Computed values

## trigonal Ni8Ge8Te7SeO48 (P312)
r²SCAN+U results
G-modulus: 83 GPa
tensile modulus: 212 GPa

## hexagonal Nb2Co3Ge (P63/mmc)
DFT (r2SCAN) results
G-modulus: 95 GPa
tensile modulus: 246 GPa

## LaPaO4 (I41/amd)
hybrid DFT (HSE06) results
theoretical smallest direct band-gap energy Eg,dir: 4.66 eV
density: 8.68 g/cm³

## ferroelectric LiTaO3 (R3c)
hybrid DFT (HSE06) results
theoretical electronic band gap: 5.4 eV
experiment: band gap = 4.7 eV

## monoclinic Sm2(O2)(SeO3)2·2H2O (P21/c), (100) facet
r²SCAN+rVV10 results
remark: 4f levels left out
ionisation energy: 6.0 eV

## Cu18In9Ga8IrO36 (P-3m1), (10-10) surface
DFT (r2SCAN) results
ionisation energy: 5.0 eV

## orthorhombic Zr3AlO (Cmcm), (001) facet
DFT (r2SCAN) results
surface energy per unit area: 1.9 J/m²

## weberite-type Y3TaO7 (C2221), (101) facet
DFT (r2SCAN) results
surface energy per unit area: 0.9 J/m²

## orthorhombic GdScAl2O6 (Pmc21)
DFT (r2SCAN) results
G-modulus: 122 GPa
tensile modulus: 308 GPa

## orthorhombic Co3Pt4Si (Cmmm)
DFT (r2SCAN) results
ΔEf: -0.3 eV atom⁻¹

## tetragonal La5ON4 (I4/m), (100) facet
r²SCAN+rVV10 results
surface energy per unit area: 1.1 J/m²

## SnIrBr5 (P21)
G0W0@r²SCAN (with r²SCAN's spin-orbit coupling added) results
theoretical G0W0+SOC direct band gap: 3.36 eV
theoretical energy difference between the lowest direct and fundamental quasiparticle gaps (G₀W₀ including spin–orbit coupling): 0.07 eV

## monoclinic Pd3Te2 (P21/m)
DFT (r2SCAN) results
ΔEf: -0.3 eV atom⁻¹

## trigonal BaSr2Mg6N6 (P-31m)
r²SCAN+rVV10 results
net spin moment: 0.0 Bohr magnetons per atom

## monoclinic ScZr3C3Br2 (P2/c)
DFT (r2SCAN) results
theoretical electronic band gap: 0.0 eV

## tetragonal SrCu2O2 (I41/amd)
DFT (r2SCAN) results
G-modulus: 29 GPa
tensile modulus: 79 GPa

## monoclinic LiSr6La2V3O16 (C2/m)
r²SCAN+U results
remark: the magnetic order is undecided
maximum local moment m_max: 0.74 μB
saturation magnetic polarisation Js: 0.06 T
energy advantage of parallel spin alignment over the best alternative arrangement: 0.0 meV per magnetic atom

## cubic HfPdAuIn (F-43m), (111) facet
DFT (r2SCAN) results
surface energy per unit area: 1.3 J/m²

## InSn2I5 (Cmcm), (110) surface
DFT (r2SCAN) results
ionisation energy: 5.7 eV

## tetragonal GeSi7 (I-42m)
HSE06+D3 results
ΔEf: 0.0 eV atom⁻¹

## GdAg18Rh5F36 (C2/m)
DFT (r2SCAN) results
cell volume per atom: 14 A^3/atom

## C11b HfPd2, (110) facet
DFT (r2SCAN) results
work function Φ: 4.2 eV

## orthorhombic ZrPt2Cu (Pmmn), (001) facet
DFT (r2SCAN) results
work function Φ: 4.8 eV

## VSbI2 (P-3m1)
r²SCAN+rVV10 results
net spin moment: 0.0 Bohr magnetons per atom